First-principles data

water-induced Si–F bond rupture facilitated by HF in Si(OSiH3)3–F (a cluster mimicking fluorinated SiO2) under aqueous conditions, 1 M etchant, 3 more waters treated explicitly, associative channel, distinct from the lowest-lying path found
functional: ωB97M-V/C-PCM//B3LYP-D4
remark: this method missed its lab check
overall free-energy barrier ΔG‡ (25 °C, largest climb from the reactants or any earlier minimum): 96.0 kJ/mol